Calculated properties

orthorhombic HfO2(010) surface [Pmn2_1, No. 31], 10.2 Å film by hybrid DFT (HSE06) → surface energy σ 0.89 J/m^2
Rh3In [I4/mmm], (100) surface, 3.9 Å film by DFT (r2SCAN) → surface energy σ 1.85 J/m^2
tetragonal V2Au3(110) surface [P4/nmm, No. 129], 4.6 Å film by DFT (r2SCAN) (remark: not the ground state; doubtful) → surface energy σ 1.16 J/m^2
tetragonal RhAl8(101) surface [I4/mmm, No. 139], 10.7 Å film by r2SCAN+SOC → surface energy σ 1.11 J/m^2
cubic LiCl(110) surface [F-43m, No. 216], 7.7 Å film by DFT (r2SCAN) → surface energy σ 0.27 J/m^2
orthorhombic ZrIr(001) surface [Cmcm, No. 63], 8.6 Å film by DFT (LDA) (remark: doubtful: it includes the strain energy of another functional's geometry) → surface energy σ 2.34 J/m^2
monoclinic KAl2NbO6(001) surface [C2/c, No. 15], 8.5 Å film by DFT-PBEsol → surface energy σ 1.14 J/m^2
LiAuH2 [R-3m], (11-20) surface, 11.0 Å film by PET-OMAD-S (machine-learned potential) → surface energy σ 0.41 J/m^2
tetragonal AlBN2(100) surface [P-4m2, No. 115], 12.6 Å film by PET-OMat-S (machine-learned potential) → surface energy σ 1.75 J/m^2
tetragonal Ga2Al3N5(001) surface [I4/mmm, No. 139], 10.3 Å film by BLYP (remark: doubtful: it includes the strain energy of another functional's geometry) → surface energy σ 0.83 J/m^2
monoclinic CoAg3Cu2(100) surface [C2/m, No. 12], 4.1 Å film by DFT (r2SCAN) → surface energy σ 1.34 J/m^2
Mg6InGa5 [C2/m], (010) surface, 6.4 Å film by hybrid DFT (HSE06) (remark: doubtful: it includes the strain energy of another functional's geometry) → surface energy σ 0.74 J/m^2
Fe5Co3Pd2 [P4/mmm], (101) surface, 8.1 Å film by hybrid DFT (HSE06) (remark: doubtful: it includes the strain energy of another functional's geometry) → surface energy σ 2.17 J/m^2
AuAg2SiSe4 [I-42m], (100) surface, 14.4 Å film by hybrid DFT (HSE06) (remark: doubtful: it includes the strain energy of another functional's geometry) → surface energy σ 0.18 J/m^2
tetragonal Al5P2Sb3(100) surface [I-4m2, No. 119], 8.3 Å film by mBEEF (remark: doubtful: it includes the strain energy of another functional's geometry) → surface energy σ 0.68 J/m^2
hexagonal HfTiN2(11-20) surface [P6_3/mmc, No. 194], 4.6 Å film by DFT-PBEsol → surface energy σ 2.90 J/m^2
tetragonal Ti3Fe2Ga(110) surface [P4/mmm, No. 123], 6.2 Å film by optB88-vdW (remark: doubtful: it includes the strain energy of another functional's geometry) → surface energy σ 2.20 J/m^2
orthorhombic W2GeSi3(010) surface [Immm, No. 71], 4.0 Å film by DFT (LDA) (remark: doubtful: it includes the strain energy of another functional's geometry) → surface energy σ 2.52 J/m^2
tetragonal Zr3Mn2Zn(110) surface [P4/mmm, No. 123], 4.5 Å film by WC (remark: doubtful: it includes the strain energy of another functional's geometry) → surface energy σ 1.97 J/m^2
NbRh [P21/m], (010) surface, 6.8 Å film by hybrid DFT (HSE06) (remark: doubtful: it includes the strain energy of another functional's geometry) → surface energy σ 2.62 J/m^2
rhombohedral LaYO3(10-11) surface [R-3, No. 148], 9.8 Å film by MACE-MPA-0 (machine-learned potential) → surface energy σ 1.25 J/m^2
rhombohedral Cs4RbCuSb2(11-20) surface [R-3m, No. 166], 12.7 Å film by HSE12 (remark: doubtful: it includes the strain energy of another functional's geometry) → surface energy σ 0.18 J/m^2
orthorhombic Pd2B(110) surface [Pnnm, No. 58], 10.4 Å film by hybrid DFT (HSE06) (remark: doubtful: it includes the strain energy of another functional's geometry) → surface energy σ 1.35 J/m^2
SrZn2 [P63/mmc], (10-10) surface, 10.0 Å film by DFT-PBEsol → surface energy σ 0.61 J/m^2